Computed values

DFT (PBEsol) predicts that O on N's site in BN [F-43m] (charge +1) has a distance from O to B (the 4 nearest B) of 1.64 Å and a stretching force constant between O and B (the 4 nearest B) of -0.1 eV/Å².